Calculated properties

* CaRuSn (P4/nmm): HSE lowest zone-centre optic mode frequency (negative when imaginary) 107.7 1/cm
* MoRuGe (P-6m2): HSE12s lowest zone-centre optic mode frequency (negative when imaginary) 104.9 1/cm
* Ag$_2$WS$_4$ (I$\bar{4}$2m), ε = +3% along [100], all other strain components zero: r²SCAN+rVV10 lowest zone-centre optic mode frequency (negative when imaginary) 46.49 1/cm
* HfSnPtSe$_6$ (R3), (0001) biaxial strain, ε = +2.4%: PET-OMat-S+D3(BJ) (machine-learned potential) lowest zone-centre optic mode frequency (negative when imaginary) 39.96 1/cm
* TlSbF$_4$ (C2), (001) biaxial strain, ε = -1%: MACE-MPA-0 (machine-learned potential) lowest zone-centre optic mode frequency (negative when imaginary) 29.66 1/cm
* Y$_2$WMo (P4mm): GGA-PBEsol lowest zone-centre optic mode frequency (negative when imaginary) 75.92 1/cm, ab-plane electron-phonon resistivity at 300 K 25.41 μΩ cm, phonon-induced electrical resistivity in the c direction at 300 K 45.18 μΩ cm, electron-phonon interaction constant lambda 0.448, electron mean free path at 300 K 4.392 nm
* ScBiSe$_3$ (P2$_1$/m): GGA-PBEsol lowest zone-centre optic mode frequency (negative when imaginary) 34.24 1/cm
* Cd$_3$Zn$_2$Te$_5$ (I$\bar{4}$m2): GGA-PBEsol lowest zone-centre optic mode frequency (negative when imaginary) 25.09 1/cm
* Nb$_2$Mo$_4$IrGa (Pm): PET-OMAD-S (machine-learned potential) lowest zone-centre optic mode frequency (negative when imaginary) 100.7 1/cm
* thortveitite-type Sc$_2$Ge$_2$O$_7$, (100) biaxial strain, ε = +1.5%: MACE-MPA-0+D3(BJ) (machine-learned potential) lowest zone-centre optic mode frequency (negative when imaginary) -57.82 1/cm
* CaCrF$_6$ (R$\bar{3}$m), lattice parameters set to SrCrF$_6$ values: r²SCAN (remark: doubtful: the run may have ended in a false, metastable or unconverged electronic or spin state) lowest zone-centre optic mode frequency (negative when imaginary) -727.4 1/cm
* CoNiCuSn2 (P3m1), +2% biaxial strain in the (11-20) plane: r²SCAN lowest zone-centre optic mode frequency (negative when imaginary) 98.99 1/cm
* LaCuO$_2$ (P6$_3$/mmc): r²SCAN lowest zone-centre optic mode frequency (negative when imaginary) 30.36 1/cm
* Pb$_3$Sn$_3$Se$_2$Te$_4$ (C2/m), (010) biaxial strain, ε = -3%: r²SCAN (remark: doubtful: differences from other cells or methods may come from unequal k-meshes, smearings or other settings) lowest zone-centre optic mode frequency (negative when imaginary) -47.50 1/cm
* MgZnSi$_2$Sb$_3$P (P1), [001] axis strained uniaxially by -0.8%: r²SCAN lowest zone-centre optic mode frequency (negative when imaginary) 62.44 1/cm
* β-KrF2 (P42/mnm), at 0.5 GPa: BEEF-vdW lowest zone-centre optic mode frequency (negative when imaginary) 39.24 1/cm
* InB$_3$Sb$_4$ (Cm): MACE-MPA-0 (machine-learned potential) lowest zone-centre optic mode frequency (negative when imaginary) 53.80 1/cm
* Ba$_6$MgZnSe$_8$ (R32): HISS+SOC lowest zone-centre optic mode frequency (negative when imaginary) 49.09 1/cm
* Rb$_2$TeO$_3$ (P321), lattice parameters set to Cs$_2$TeO$_3$ values: r²SCAN lowest zone-centre optic mode frequency (negative when imaginary) 25.74 1/cm, direction-averaged optical dielectric constant 2.478, polarization-averaged long-wavelength refractive index 1.574, refractive index difference n$_e$ − n$_o$ -0.035
* Ta$_2$Pd (Fmmm): r²SCAN lowest zone-centre optic mode frequency (negative when imaginary) 85.66 1/cm
* AlGa$_2$AsO$_7$ (Cm): GGA-PBEsol lowest zone-centre optic mode frequency (negative when imaginary) 23.81 1/cm, direction-averaged optical dielectric constant 3.591, polarization-averaged long-wavelength refractive index 1.895
* CoPd$_7$ (Fm$\bar{3}$m): GGA-PBEsol lowest zone-centre optic mode frequency (negative when imaginary) 79.12 1/cm
* In3AsS3 (Cm): r²SCAN+D4 lowest zone-centre optic mode frequency (negative when imaginary) 32.48 1/cm
* Sn$_3$SiGe$_4$ (Cm): r²SCAN lowest zone-centre optic mode frequency (negative when imaginary) 38.82 1/cm
* BaSnO$_3$ (R$\bar{3}$c), lattice parameters set to PbSnO$_3$ values: GGA-PBEsol lowest zone-centre optic mode frequency (negative when imaginary) -29.20 1/cm, direction-averaged optical dielectric constant 4.744, polarization-averaged long-wavelength refractive index 2.178 [observed: BaSnO3 (Pm-3m): refractive index = 2.07 (single crystal, at 800 nm, melt-grown, ellipsometry); unstrained BaSnO3 (cubic perovskite, Pm-3m): electronic permittivity = 3.3 (single crystal)]
* Mg$_2$CoZn$_2$Hg (C2/m), lattice parameters set to Mg$_2$CoZn$_2$Cu values: GGA-PBEsol lowest zone-centre optic mode frequency (negative when imaginary) 30.54 1/cm
* RhAl$_3$ (P6$_3$/mmc): GGA-PBEsol lowest zone-centre optic mode frequency (negative when imaginary) 87.55 1/cm
* CaAuSb (P6$_3$mc): GGA-PBEsol lowest zone-centre optic mode frequency (negative when imaginary) 51.62 1/cm
* SrPbCdO$_2$Br$_2$ (Cm): GGA-PBEsol lowest zone-centre optic mode frequency (negative when imaginary) 58.72 1/cm, direction-averaged optical dielectric constant 4.801, polarization-averaged long-wavelength refractive index 2.191
* CuGeBi (F$\bar{4}$3m): r²SCAN lowest zone-centre optic mode frequency (negative when imaginary) 49.28 1/cm
* MgTaN$_2$ (I4$_1$/amd): GGA-PBEsol lowest zone-centre optic mode frequency (negative when imaginary) 119.0 1/cm
* Ti$_2$Rh$_2$Co$_3$Ni (Fmmm), [001] axis strained uniaxially by -1.2%: GGA-PBEsol lowest zone-centre optic mode frequency (negative when imaginary) 112.8 1/cm